{"formula": "Cl₃K₂Na", "sg": "P-3m1", "xc": "r2SCAN+rVV10", "density [g/cm³]": 2.11, "energy above competing phases [meV/atom]": 16, "cohesive energy [eV/atom]": 3.38}
{"formula": "Rb3(CN)(N3)Br", "sg": "P1", "xc": "r2SCAN", "volume [Å³/atom]": 24.0}
{"formula": "InPb₂S₄Tl", "sg": "Cmmm", "xc": "r2SCAN+rVV10", "volume [Å³/atom]": 25.1}
{"formula": "Sb₅Te₄", "sg": "C2/m", "xc": "PBEsol", "energy of formation [eV/atom]": -0.06}